bixbyite In$_2$O$_3$ [Ia$\bar{3}$], manganese-for-indium substitution, In(C2) site, +2 charge state, 2 unpaired electrons
functional: r2SCAN meta-GGA
d_Mn–O (4 nearest O): 1.86 angstrom
d(Mn–O) for the 5th–6th nearest O atoms: 2.07 angstrom